DFT results

| Crystal | Symmetry | Theory | Elastic Debye temperature θD [K] |
|---|---|---|---|
| NaLiAg4Cl6 | Cmmm | r2SCAN | 183.5 |